Simulation summary

Li3UO3N in Imm2, No. 44 by r²SCAN -> highest vibration at Γ, without the longitudinal shift 604 cm⁻¹, share of the strongest infrared line in the strength of all 44 %, strength of the strongest infrared line 4583 km/mol per formula unit, strength per volume of all the infrared lines 125.01 km/mol per Å³, frequency of the strongest infrared line 536 cm⁻¹
Tb3YN2 in P63/mmc, No. 194 by r²SCAN -> highest vibration at Γ, without the longitudinal shift 441 cm⁻¹, lowest optical vibration 21 cm⁻¹, frequency of Y in step with its own copies 65 cm⁻¹